formula & space group & case & theory & result & expt. \\
\hline
stishovite (silicon dioxide) & P42/mnm, #136 & at p = 8 GPa & TASK & effective mass of electrons 0.48 mₑ & SiO2 (amorphous): electron mass 0.5 m_e (film, tunnelling effective mass, thermally grown thin oxide, Fowler-Nordheim tunnelling) \\
CuPt-ordered AlInP2 & - & - & PBEsol & shear modulus (VRH average) 38.00 GPa; Young's modulus (Voigt–Reuss–Hill average) 97.67 GPa; stiffness matrix element C11 133.7 GPa; stiffness matrix element C12 50.45 GPa; stiffness matrix element C13 42.44 GPa & - \\
TaNbC2 & P-6m2 & - & LDA & average DOS within approximately ±0.2 eV of the Fermi level 0.447 states/eV per atom; Fermi-surface average of vF 6.031 10⁵ m/s & - \\
Ba3PbSe4 & Pm-3m & - & LDA & shear modulus (VRH average) 23.66 GPa; Young's modulus (Voigt–Reuss–Hill average) 60.69 GPa; highest Γ-point phonon frequency of the simulation cell 141.3 cm⁻¹; Voigt-Reuss-Hill Poisson ratio ν_VRH 0.283; speed of sound (longitudinal, polycrystalline) 3.626 km/s; shear sound speed (polycrystalline) 1.996 km/s & - \\